DFT results

Task: estimate the AM05 result for K₂YBiS₄ [P2/m, monoclinic] (remark: doubtful: it includes the strain energy of another functional's geometry).
Answer: E_f -1.31 eV atom⁻¹

Task: estimate the DFT-r2SCAN result for BaCdPb [P63/mmc].
Answer: lowest zone-center optical phonon frequency (negative if imaginary) -27.70 cm-1